Simulation summary

crystal  system  functional  remark  result
hydroxylated (0001) surface of hexagonal La2O3 with 10.0 OH groups per nm²  surface O atom (bonded to H and 2 La, and to Hf of the adsorbate; 0.1 Å below the adsorbate-free surface's top heavy atom) beside the adsorbed product of the step O-Hf(C5H5)(NMe2)2* + H2O → O-Hf(C5H5)(NMe2)(OH)* + HNMe2 (earlier: HfCp(NMe2)3 binds at O-H and loses NMe2 as HNMe2), surface coverage 0.83 nm⁻²  HSE06 ΔSCF on r²SCAN+rVV10 geometries  its lab check passed, but had no case like this; one of several forms of this termination; the surface is metastable, as it has a lower form; the product may have lower forms; a little less sure, as it converged slowly  core-level O 1s binding energy (from the vacuum level of the adsorbate-free surface, calibrated to one measured line) 534.85 eV
fluorinated (001) surface of monoclinic HfO2 with a bridging F coverage of 7.6 nm⁻²  O atom (bonded to C, and to Hf of the surface; accepting an H bond from O) of intact adsorbed acetylacetone (enol), surface coverage 0.95 nm⁻²  PBEsol ΔSCF on r²SCAN+rVV10 geometries  its lab check passed, but had no case like this; one of several forms of this termination; the surface is metastable, as it has a lower form  core-level O 1s binding energy (from the vacuum level of the adsorbate-free surface, calibrated to one measured line) 538.34 eV; core-level O 1s binding-energy shift (relative to the substrate's own line) 1.83 eV